Computed values

| Crystal | Space group | System | Functional | Remark | Result |
|---|---|---|---|---|---|
| 4H-carborundum | No. 186 | Re substituting for Si, k configuration on the Si sublattice, M(q = +1) = 2 μ_B, M(q = 0) = 1 μ_B | HSE06 + one-dimensional multiphonon theory | other routes probably dominate; depends on where the coupling is taken; such values missed their lab check badly, and real capture can be far faster | electron capture cross-section σn at room temperature via direct multiphonon emission, defect charge q = +1 before capture 7.4e-19 cm²; electron capture cross-section σn at 150 K via direct multiphonon emission, defect charge q = +1 before capture 7.8e-19 cm²; electron capture cross-section σn at 450 K via direct multiphonon emission, defect charge q = +1 before capture 1.1e-18 cm²; electron capture coefficient Cn at room temperature by direct multiphonon capture, initial charge state +1 1.5e-11 cm³/s; Eσ for electron capture near 300 K, initial charge state q = +1 0.01 eV |
| GaN (gallium mononitride) | - | defect pair of a N vacancy and Sn substituting for Ga, total magnetization (μB): 0 for q = +2, 1 for q = +1 | HISS + one-dimensional multiphonon theory with HSE06 coupling | from an extrapolated curve; such values missed their lab check badly, and real capture can be far faster | electron capture cross-section σn at room temperature via direct multiphonon emission, defect charge q = +2 before capture 1.1e-14 cm² |